NbSeSI2 (space group P-1), ultrathin sheet, layer count 1 / r²SCAN+D3(BJ) / cleaving energy 0.25 J m⁻²